When the (010) surface of Sr3MgIn (Cmcm) (11.0 Å film) is calculated with r²SCAN+SOC, the DOS within ~0.2 eV of E_F is 0.697 states/eV per atom. We ran PBEsol on the (11-20) EuCdPb surface (P63mc, no. 186) (7.5 Å film) and found that its magnetic moment per atom is 2.35 μB per atom. We ran r²SCAN+SOC on the (100) MgRu2Ge2 surface (I4/mmm, no. 139) (8.4 Å film) and found that its electron work function is 4.51 eV. We ran PBEsol on Ti3FePd12 (P-6m2) and found that its a-axis length is 5.468 angstrom and its c is 8.883 angstrom. When the (010) TiMo8 surface (C2/m, no. 12) (4.4 Å film) is calculated with N12, the electron work function is 4.15 eV. When V substituting for Sn in Al2SnO5 (Cmcm) (1 in 6) is calculated with rMS-RPBEl, the total magnetization of the cell is 0.998 Bohr magnetons and the maximum local spin moment is 0.991 Bohr magnetons. When an As-on-Se substitution (As(Se)) in AgIn5S4Se4 (P-42m, no. 111) (1 in 8) is calculated with HSE06 (remark: doubtful: a missing or small moment may come from starting with too little spin, or none), the computed max. energy gap near E_F is 0.454 eV, the computed occupied-unoccupied gap is 0.000 eV, the total magnetization of the cell is 0.000 Bohr magnetons and the maximum local spin moment is 0.000 Bohr magnetons. When the (110) KNaPdSe2 surface (Cmc21, no. 36) (3.6 Å film) is calculated with PBEsol, the E_vac − E_VBM is 3.50 eV.